With r2SCAN, we obtain for orthorhombic Na3TaS2Se2 (space group Fmm2) a hole eff. mass (directional harmonic avg.) of 0.763 mₑ.
With optPBE-vdW, we obtain for monoclinic Ga2AlAs2P (space group Cm) a hole eff. mass (directional harmonic avg.) of 0.177 mₑ and a mixing energy relative to Ga2AlP3 and Ga2AlAs3 in the Cmc21 structure of 7.825 meV atom⁻¹.
With HSE06+D3(BJ), we obtain for Ga3Al3TeSe2S3 (space group P31m) a hole eff. mass (directional harmonic avg.) of 0.429 mₑ, a G_VRH of 21.50 GPa, a modulus of elasticity (Hill average) of 53.99 GPa, an ω_max(Γ) of the simulation cell of 437.9 1/cm, a mixing energy relative to GaAlTeS and GaAlSeS in the P3m1 structure of -0.936 meV atom⁻¹ and an isotropic Poisson ratio (VRH) of 0.256.
With r2SCAN, we obtain for orthorhombic BaCaZnP2 (space group Cmc21) a hole eff. mass (directional harmonic avg.) of 0.360 mₑ.